DFT results

Calculations on monoclinic HfTi2TaSi8 (Pm) with PET-MAD-S 1.6 (machine-learned potential) yield a lowest ω_opt(Γ) (< 0 if imaginary) of 113.4 cm^-1.